Computed values

Nb2GeTe in Imm2
functional: a learned potential, on a structure that the potential relaxed and DFT didn't
volume after relaxation with a machine-learning interatomic potential instead of DFT: 19.25 Å³ per atom
MLIP formation energy (MLIP-relaxed structure, no DFT relaxation): -0.361 eV per atom
machine-learned force field energy above the hull of competing phases (MLFF-optimised geometry, not optimised by DFT): 202 meV per atom

Y2IrH2 in I4/mmm
functional: a learned potential, on a structure that the potential relaxed and DFT didn't
volume after relaxation with a machine-learning interatomic potential instead of DFT: 14.65 Å³ per atom
MLIP formation energy (MLIP-relaxed structure, no DFT relaxation): -0.778 eV per atom
machine-learned force field energy above the hull of competing phases (MLFF-optimised geometry, not optimised by DFT): 20 meV per atom